Calculated properties

[PET-OMAD-S (machine-learned potential)] orthorhombic Ga5NAs4 (space group No. 44), point defect v_As× (site 2 of 2), 30-atom cell, μi = μi(pure element): defect formation energy = 2.2 eV
[PBEsol] Y2Pd4GaSn3 (space group P-4m2), neutral Pd vacancy (site 3 of 3), 30-atom cell, from the pure elements: defect formation energy = 1.0 eV
[PET-MAD-S 1.6 (machine-learned potential)] trigonal In2AgAuNi (space group No. 156), point defect v_In× (next to 3 Ag, 3 Au, 3 In and 2 Ni), 30-atom cell, μi = μi(pure element): defect formation energy = 1.1 eV
[PET-OMat-S+D3(BJ) (machine-learned potential)] Mo4S7Te (space group Cm), neutral Mo vacancy (site 2 of 4), 24-atom cell, from the pure elements: defect formation energy = 5.6 eV
[r2SCAN] Cu6SnO8 (space group Fm-3m), neutral Cu interstitial, 30-atom cell, from the pure elements: defect formation energy = 2.0 eV
[PBEsol] Ca2PdCuAl4 (space group Amm2), neutral Ca vacancy (next to 10 Al and 3 Pd), 32-atom cell, from the pure elements: defect formation energy = 2.6 eV
[r2SCAN+rVV10] tetragonal In2CuCo (space group No. 123), point defect In_Cu×, 32-atom cell, μi = μi(pure element) (remark: doubtful: it includes the strain energy of another functional's geometry): defect formation energy = 1.2 eV
[r2SCAN] CdHg3Te4 (space group P-4m2), neutral Te vacancy (next to 4 Hg), 32-atom cell, from the pure elements: defect formation energy = 1.8 eV